DFT results

DFT-PBEsol gives the band of the Si-O stretch of O bonded to Hf and Si (mixed with the symmetric N-C stretch of CH3 bonded to N; the lower in wavenumber of 2 such; one mode per cell) at the reacting site after the step Hf-O-H* + SiH(NMe2)3 → Hf-O-SiH(NMe2)2* + HNMe2 (earlier: HfCl4 binds at O-H and loses Cl as HCl, then H2O replaces the grafted group's Cl with OH, releasing HCl (three times)) on SiO₂(101) (α-cristobalite, 4.9 single silanols/nm²) (1.6 nm² cell) (remark: the product may have lower forms) an average bond length for the stretching mode of 1.637 angstrom.